## hcp Ru (11-21)[1-100] symmetric tilt grain boundary containing Ag, substitutional at a Ru site 1.9 Å from the GB plane, one solute per 0.84 nm²
r²SCAN results
remark: this method missed its lab check
segregation energy ΔE_seg from a bulk Ru substitutional site (negative if bound): -0.34 eV